Within r2SCAN, HfSi (Cmcm) is found to have a bulk modulus K of 161 GPa.